{"compound": "BaNbF₇", "space_group": "P2₁/m, no. 11", "system": "gap: HSE06, wavelength: 589, thickness: 500", "method": "r2SCAN+rVV10 with independent particles and HSE06's gap, at long wavelengths", "index of refraction n(λ → ∞) at the independent-particle level": 1.60, "zero-frequency birefringence at the independent-particle level": 0.015}
{"compound": "LiAgTiO₃", "space_group": "C2/m, no. 12", "system": "gap: HSE06, wavelength: 589, thickness: 500", "method": "r2SCAN with independent particles and HSE06's gap, at long wavelengths", "index of refraction n(λ → ∞) at the independent-particle level": 2.34, "zero-frequency birefringence at the independent-particle level": 0.064}